crystal & case & theory & remark & result \\
\hline
reaction CrO(OH)(g) → CrO(g) + OH(g) & - & ωB97M-V//ωB97X-D3(BJ) & not checked against measurements & bond dissociation energy D_0 4.53 eV \\
otherwise unpassivated AlN(10-10) surface & reaction In(CH3)3(g) + NH2* → NH(In(CH3)2)* + CH4(g) (exchange with a surface group; the two bonds swap partners) at a surface Al atom, H on an adjacent N, 1.23 nm² surface cell & r2SCAN+rVV10 & not checked against measurements; other bonds change too; the reference surface relaxed to a lower form; the surface rearranged as it relaxed & ΔE_rxn from the separated reactants to the separated products -1.68 eV; energy of the adsorbed products relative to the separated reactants, before desorption -1.95 eV; energy cost of desorbing the gaseous product from the surface 0.27 eV \\